PBEsol predicts that HfZrTi2Si4 in Pm, No. 6 (+1% biaxial strain in the (001) plane, other dimensions held) has a N(E) within ~0.2 eV of EF of 0.302 states/eV per atom. Experiment gives MnSO4 (Cmcm) an ordered moment of 4.8 μB (orthorhombic, for Mn, 4.2 K). PBE gives MnSO4 in Cmcm a largest local magnetic moment (spin contribution) of 4.544 μB.